Calculated properties

We ran r2SCAN+rVV10 on the reaction O-H* + AlMe3 → O-AlMe2* + CH4 (first ligand exchange) on wurtzite ZnO(101̄0), hydroxylated with 3.0 nm⁻² terminal OH, 3.0 nm⁻² bridging OH and 3.0 nm⁻² H₂O (1.34 nm² cell) and found that its length of the newly formed Al-O bond in the product is 1.88 Å.